DFT results

Au segregated at the Σ5 (310)[001] symmetric tilt grain boundary in fcc Cu, 1 solute atom per 0.81 nm² by r²SCAN (remark: this method missed its lab check) → energy change on moving the solute from a substitutional site in bulk Cu to the most stable segregation site -0.68 eV